Calculated properties

1. a Si dangling bond (backed by three Si) near the interface of SiO2 on Si(001) (model 3), 0.8 Å into the Si from interface 2, total charge 0, reaction: Si• + HF → Si-F + H: HISS (remark: one path at one site in one model; the released atom ends up bonded, not free; not checked against measurements) forward reaction barrier 1.26 eV
2. SiO$_{2}$/Si$_{0.5}$Ge$_{0.5}$(001) interface with the Si$_{0.5}$Ge$_{0.5}$ strained to Si, Si dangling bond (backed by two Si and one Ge, a model of the Pb1 centre) near the interface, 1.0 Å into the Si0.5Ge0.5 from interface 1, total charge -1, reaction: Si-H + H in a bond of the channel → bare Si + H2: DFT-r2SCAN (remark: one path at one site in one model; the bonds that change differ from those named; the same calculation in HSE06 missed its lab check) forward reaction barrier 1.14 eV